Simulation summary

rev-vdW-DF2 run on surface Al(C₂H₅)₃ splitting into Al(C₂H₅)₂ and C₂H₅, all adsorbed, on Al/Ni-terminated NiAl(110) precovered with 1.2 acac per nm², 1.64 nm² cell, acac: acetylacetonate (remark: this method missed its lab check on clean surfaces' barriers; the clean surface's cell may differ in width) finished: energy of the transition state less that on the clean surface, both relative to the gas = 0.02 eV
ωB97M-V//ωB97X-D3(BJ) run on protolysis reaction TiI₄(g) + CH₃C(O)OH(g) → Ti(CH₃C(O)O)I3(g) + HI(g) finished: Eckart tunneling factor at the highest transition state (100 °C) = 1, Eckart tunneling factor at the highest transition state (200 °C) = 1, Eckart tunneling factor at the highest transition state (300 °C) = 1, Eckart tunneling factor at the highest transition state (400 °C) = 1
harmonic transition-state theory on rev-vdW-DF2 run on Al(CH₃)₂Cl* → Al(CH₃)Cl* + CH₃* on Al/Rh-terminated RhAl(110) with 15.8 Rh/nm² preadsorbed, 1.01 nm² cell (remark: this method missed its lab check on clean surfaces' barriers; an adsorbed state may be short-lived; it may split as it lands; no saddle, as the path falls straight to the products; may be too fast, as any rise to the separated fragments isn't counted) finished: log10 of the forward rate constant in s⁻¹ (200 °C) = 13.0, log10 of the forward rate constant in s⁻¹ (300 °C) = 12.9, log10 of the forward rate constant in s⁻¹ (400 °C) = 12.8
rev-vdW-DF2 run on reaction AlH2(Cp)* → AlH2* + (Cp)* on Al-terminated Ni2Al3(10-11) (remark: this method puts whole depositions too far uphill; an adsorbate's ring lies on the surface, and has nearly left its metal) finished: reaction energy (each species adsorbed separately) = -0.46 eV